{"compound": "amorphous Al2O3 surface at a coverage of 7.2 OH per nm²", "system": "surface Al atom (bonded to 5 O, and to N of the adsorbate; 1.9 Å below the adsorbate-free surface's top heavy atom) beside intact adsorbed EtNH2, adsorbed at an areal density of 0.90/nm²", "method": "r²SCAN+rVV10", "remark": "one small patch, and a learned potential made the glass; the surface is metastable, as it has a lower form", "shortest bond length Al-O [Å]": 1.83, "longest bond length Al-O [Å]": 2.11, "bond length Al-N (to the adsorbate) [Å]": 2.03}